Calculated properties

one Hf adatom on a θ-TaN(0001) slab whose next N layer is wholly NH was studied in r2SCAN+rVV10 (remark: this method missed its lab check on barriers; it has partly or wholly broken a bond of the surface; the program warned about an electronic state; the slab's magnetism may be an artefact; an idealized termination), where its E_a for hopping along the fast-diffusion direction equals 1.783 eV.